crystal & symmetry & method & formation energy per atom [eV per atom] \\
\hline
Rb3KS2 & P-4m2 & PBEsol & -1.05 \\
cubic Sc$_2$ZnIn & Fm$\bar{3}$m & PBEsol & -0.44 \\
Zn2CdTeO6 & R3 & SevenNet-l3i5+D3(BJ) (machine-learned potential) & -1.27 \\
orthorhombic LaZn$_4$In & Cmmm & PET-OMAD-S (machine-learned potential) & -0.30 \\